DFT results

crystal  symmetry  theory  computed E$_{gap}$ [eV]
orthorhombic InCuTeS  I2$_1$2$_1$2$_1$, #24  r²SCANh  0.85
tetragonal ordered HgGe$_{0.5}$Si$_{0.5}$P$_2$  I$\bar{4}$, #82  r²SCAN  0.99
monoclinic Mg$_3$K$_2$S$_4$  P2/c, #13  HSE06  4.15
tetragonal Hf$_2$La$_2$O$_5$S$_2$  I4/mmm, #139  DD-RSH-CAM with spin-orbit coupling  3.87